Computed values

r2SCAN+U gives Ca2TiMoO6 (P-1) a one-dimensional rms displacement of Ca atoms at 0 K of 0.049 Å, a one-dimensional rms displacement of Ti atoms at 0 K of 0.039 Å, a one-dimensional rms displacement of Mo atoms at 0 K of 0.030 Å and a one-dimensional rms displacement of O atoms at 0 K of 0.056 Å. r²SCAN gives Ba₂Sb₂O₇ (Imma) a one-dimensional rms displacement of Ba atoms at 0 K of 0.038 Å, a one-dimensional rms displacement of Sb atoms at 0 K of 0.029 Å and a one-dimensional rms displacement of O atoms at 0 K of 0.057 Å. r²SCAN predicts that CuMnHfSe₄ (Imma) has a one-dimensional rms displacement of Cu atoms at 0 K of 0.050 Å, a one-dimensional rms displacement of Mn atoms at 0 K of 0.048 Å, a one-dimensional rms displacement of Hf atoms at 0 K of 0.037 Å and a one-dimensional rms displacement of Se atoms at 0 K of 0.043 Å. r2SCAN+rVV10 predicts that P₂Se (P2₁/m) has a one-dimensional rms displacement of P atoms at 0 K of 0.051 Å and a one-dimensional rms displacement of Se atoms at 0 K of 0.047 Å. r2SCAN+rVV10 gives CaAl₂Te₄ (P4/nbm) a one-dimensional rms displacement of Ca atoms at 0 K of 0.065 Å, a one-dimensional rms displacement of Al atoms at 0 K of 0.054 Å and a one-dimensional rms displacement of Te atoms at 0 K of 0.042 Å. r²SCAN gives Nd3CuGeS7 (P63) a one-dimensional rms displacement of Nd atoms at 0 K of 0.036 Å, a one-dimensional rms displacement of Cu atoms at 0 K of 0.049 Å, a one-dimensional rms displacement of Ge atoms at 0 K of 0.040 Å and a one-dimensional rms displacement of S atoms at 0 K of 0.051 Å. r2SCAN+U predicts that NiPtO3 (R-3) has a one-dimensional rms displacement of Ni atoms at 0 K of 0.038 Å, a one-dimensional rms displacement of Pt atoms at 0 K of 0.024 Å and a one-dimensional rms displacement of O atoms at 0 K of 0.050 Å. r²SCAN predicts that ZnV2S4 (Ima2) has a one-dimensional rms displacement of Zn atoms at 0 K of 0.045 Å, a one-dimensional rms displacement of V atoms at 0 K of 0.043 Å and a one-dimensional rms displacement of S atoms at 0 K of 0.048 Å. r2SCAN+U gives MgNiF₄ (I4₁md) a one-dimensional rms displacement of Mg atoms at 0 K of 0.050 Å, a one-dimensional rms displacement of Ni atoms at 0 K of 0.039 Å and a one-dimensional rms displacement of F atoms at 0 K of 0.059 Å. r²SCAN gives Hf₂ZrNi₄Bi₄ (I4̄2m) a one-dimensional rms displacement of Hf atoms at 0 K of 0.030 Å, a one-dimensional rms displacement of Zr atoms at 0 K of 0.035 Å, a one-dimensional rms displacement of Ni atoms at 0 K of 0.041 Å and a one-dimensional rms displacement of Bi atoms at 0 K of 0.030 Å. r²SCAN predicts that Pt₅ZnP (P4/mmm) has a one-dimensional rms displacement of Pt atoms at 0 K of 0.030 Å, a one-dimensional rms displacement of Zn atoms at 0 K of 0.046 Å and a one-dimensional rms displacement of P atoms at 0 K of 0.045 Å. r2SCAN+U gives Y₂FeRuO₇ (Imma) a one-dimensional rms displacement of Y atoms at 0 K of 0.039 Å, a one-dimensional rms displacement of Fe atoms at 0 K of 0.038 Å, a one-dimensional rms displacement of Ru atoms at 0 K of 0.030 Å and a one-dimensional rms displacement of O atoms at 0 K of 0.055 Å.